r2SCAN meta-GGA gives NaHgF$_{6}$ (space group #82) a magnetization M of 0.00 μ_B/atom.

r2SCAN meta-GGA gives CuCo(TeO$_{3}$)$_{2}$ (space group #14) a magnetization M of 0.00 μ_B/atom.

r2SCAN+U predicts that RbMnCl$_{4}$ (space group #13) has a magnetization M of 0.00 μ_B/atom.

r2SCAN meta-GGA predicts that EuCr2B6 (space group Immm) has a magnetization M of 0.00 μ_B/atom.

DFT (PBE) predicts that Li2ReN3 (space group Imm2) has a magnetization M of 0.00 μ_B/atom.

DFT (PBE) predicts that CoMnAsO6 (space group P42nm) has a magnetization M of 0.00 μ_B/atom.

r2SCAN meta-GGA gives Cu$_{2}$MnFeS$_{4}$ (space group #121) a magnetization M of 0.12 μ_B/atom.

r2SCAN meta-GGA predicts that holmia (Ho$_{2}$O$_{3}$) (space group #167) (remark: 4f moments left out) has a magnetization M of 0.00 μ_B/atom.

HSE06 hybrid DFT gives LiAcTeF$_{2}$ (space group #166) a magnetization M of 0.00 μ_B/atom.

r2SCAN+U predicts that ZnMnGeO4 (space group Pnma) has a magnetization M of 0.00 μ_B/atom.

r2SCAN meta-GGA predicts that Li$_{14}$MgO$_{8}$ (space group #216) has a magnetization M of 0.00 μ_B/atom.

r2SCAN+U gives CaMnO2Cl (space group C2/m) a magnetization M of 0.00 μ_B/atom.

vdW-DF3-opt2 predicts that Ag2SnBr6 (space group R-3) has a magnetization M of 0.00 μ_B/atom.

r2SCAN meta-GGA predicts that double perovskite calcium magnesium tungstate has a magnetization M of 0.00 μ_B/atom.

DFT (PBE) gives the cerium cobalt boride CeCo₄B₄ (space group No. 137) a magnetization M of 0.00 μ_B/atom.

r2SCAN meta-GGA gives MnFe2B3 (space group C2) a magnetization M of 1.05 μ_B/atom.

r2SCAN meta-GGA predicts that Mn5Co8Ge3 (space group Pm-3m) has a magnetization M of 1.44 μ_B/atom.

r2SCAN meta-GGA predicts that FeNi3 (space group I4/mmm) has a magnetization M of 1.27 μ_B/atom. Measurements on FeNi3 (Cu3Au type, Pm-3m) find a saturation moment per atom of 1.2 μB (ordered, approximate).

HSEsol predicts that TlYSe$_{2}$ (space group #166) has a magnetization M of 0.00 μ_B/atom.

r2SCAN meta-GGA gives half-Heusler NaMgP (space group #216) a magnetization M of 0.00 μ_B/atom.

r2SCAN+rVV10 gives Ruddlesden-Popper barium orthoplumbate a magnetization M of 0.00 μ_B/atom.

r2SCAN+U gives FeIrO$_{4}$ (space group #14) a magnetization M of 0.00 μ_B/atom.

HSEsol gives CuAlSnSe4 (space group P222) a magnetization M of 0.00 μ_B/atom.

r2SCAN meta-GGA gives SrMn$_{4}$Bi$_{3}$Te$_{2}$ (space group #187) (remark: the magnetic order is undecided) a magnetization M of 1.70 μ_B/atom.